{"compound": "Fe2PdAl2B2", "space_group": "Cmmm", "system": "neutral Fe-on-Al antisite, 35-atom cell", "method": "r2SCAN meta-GGA", "density of states N(E) averaged over approximately EF ± 0.4 eV [states/eV per atom]": 0.341, "DOS spin polarization near EF [%]": -11.03, "total spin moment per cell [μ_B]": 18.46, "maximum site-projected spin moment [μ_B]": 2.990}
{"compound": "Sr2CaAu", "space_group": "Pnma, orthorhombic", "system": "(010) surface plane, 5.2 Å thick", "method": "HSE12s", "remark": "doubtful: it includes the strain energy of another functional's geometry", "surface energy per unit area [J/m²]": 0.41}